First-principles data

Crystal, Symmetry, Functional, Vibrational Helmholtz energy A_vib at 50 K [meV per atom], Vibrational Helmholtz energy A_vib at 100 K [meV per atom], Vibrational Helmholtz energy A_vib at 200 K [meV per atom], Vibrational Helmholtz energy A_vib at 298 K [meV per atom], Vibrational Helmholtz energy A_vib at 600 K [meV per atom], Vibrational Helmholtz energy A_vib at 1000 K [meV per atom]
Na2ZrSe3, C2/m, r2SCAN meta-GGA, 25, 21, -1, -35, -181, -434
monoclinic GeRuTe, "P2₁/c, No. 14", r2SCAN meta-GGA, 32, 29, 13, -15, -143, -371
monoclinic Mg(VO)₂(PO₄)₂, "C2/m, No. 12", r2SCAN+U, 92, 91, 85, 73, 4, -138
monoclinic CaZnGe₂O₆, "C2/c, No. 15", r2SCAN meta-GGA, 71, 69, 60, 43, -43, -211
trigonal Cr₂N, "P3̄1m, No. 162", r2SCAN meta-GGA, 63, 62, 55, 39, -45, -212
orthorhombic Ca₃Sn₂O₇, "Cmc2₁, No. 36", r2SCAN meta-GGA, 61, 60, 51, 35, -54, -227
triclinic Sr₃YCr₂O₈, "P1, No. 1", r2SCAN+U, 59, 57, 47, 29, -63, -243
Nd2Zr2O7, Fd-3m, r2SCAN meta-GGA, 59, 57, 46, 27, -69, -253
Rb2WS4, Pnma, r2SCAN+rVV10, 31, 24, -2, -38, -190, -452
triclinic BaCu₂SnSeS₃, "P1, No. 1", r2SCAN+rVV10, 30, 24, 1, -32, -177, -429
orthorhombic NaTa₃O₈, "Ibam, No. 72", r2SCAN meta-GGA, 70, 68, 59, 42, -44, -213
CrVO4-type TlPO₄, -, r2SCAN meta-GGA, 82, 80, 69, 52, -34, -201
olivine-type CaMnSiO₄, -, r2SCAN+U, 76, 74, 66, 51, -29, -189
tetragonal CoAs₂O₄, "P4₂/m, No. 84", r2SCAN+U, 63, 61, 50, 32, -61, -240
monoclinic K₂Zn₂Si₈O₁₉, "C2, No. 5", r2SCAN meta-GGA, 91, 90, 81, 66, -10, -163
monoclinic Cu₂SO₄, "C2/c, No. 15", r2SCAN meta-GGA, 78, 75, 61, 41, -55, -236